Simulation summary

DFT (PBE) run on trigonal C4GeSi3Sn2 [#156], (11-20) slab, 6.9-Å-thick slab finished: EA = 4.37 eV